At the transition-state theory on r2SCAN+rVV10 level, bis(2,4-dimethylpentadienyl)ruthenium adsorbed on a full inhibitor layer of bis(dimethylamino)dimethylsilane (bound by SiMe2(NMe2)2 + H* → SiC4H12N* + C2H7N; 2.1 per nm²) on a-SiO₂ with a surface OH coverage of 4.1 per nm² (1.45 nm² cell, gas at 10 Pa) (remark: not checked against measurements; one patch of a glass that a learned potential made; the slab has a lower form; with estimated vibrations) shows a log10 of the equilibrium fractional coverage by the intact molecule, ignoring reactions (250 °C) of -7.5.